First-principles data

Crystal, Case, Method, Remark, Transition-state energy (relative to the separated reactants) [eV], Activation barrier (from the adsorbed state) [eV], Reaction energy (from the separated reactants to the adsorbed products) [eV], Reaction energy (from the separated reactants to the separated products) [eV]
amorphous SiO₂ with 4.1 OH/nm², "reaction O-H* + Ru(EtCp)2 → O-Ru(EtCp)* + EtCpH (Ru(EtCp)2 = bis(ethylcyclopentadienyl)ruthenium) at a full inhibitor layer of benzotriazole (bound by benzotriazole + OH* → C6H4N3* + H2O; 2.1 per nm²), less one molecule per cell,, surface cell area 1.45 nm²", r²SCAN+rVV10, not checked against measurements; one patch of a glass that a learned potential made; the reference layer relaxed to a lower form; the slab has a lower form, 0.89, 1.77, 0.21, 1.56